DFT results

We ran DFT-LDA on a (10-10)-oriented surface of low quartz (SiO2) (10.0 Å slab) (remark: doubtful: it includes the strain energy of another functional's geometry) and found that its surface energy is 2.1 J m-2. In the lab, the (10-10) surface of SiO2 (P3121) shows a surface energy of 1.03 J/m² (quartz, single crystal, (10-10) face, fracture surface energy, may include dissipation, double cantilever beam cleavage). When the antifluorite Li2Se(111) surface (6.9 Å slab) is calculated with DFT (PBEsol), the surface energy is 0.3 J m-2.